{"compound": "(101) surface of α-cristobalite SiO₂ with 4.9 Q³ silanols/nm²", "system": "band of the O-H stretch of weakly hydrogen-bonded OH bonded to Hf and Si (one mode per cell) at the reacting site after the step Hf-O-H* + ZrCl4 → Hf-O-ZrCl3* + HCl (earlier: HfCl4 binds at O-H and loses Cl as HCl, then H2O replaces the grafted group's Cl with OH, releasing HCl (three times)), 1.6 nm² supercell", "method": "rev-vdW-DF2", "remark": "such values missed their lab check in r2SCAN+rVV10; the product may have lower forms", "harmonic wavenumber [cm-1]": 3420}
{"compound": "otherwise clean Si(001)-2×1", "system": "band of the scissor of SiH2 bonded to Ge and Si (one mode per cell) at the reacting site before the step SiH2* → SiH* + H* (bridging neighbouring atoms of two dimers in one row (Si and Ge)), 2.4 nm² cell", "method": "DFT-PBEsol", "harmonic wavenumber [cm-1]": 853}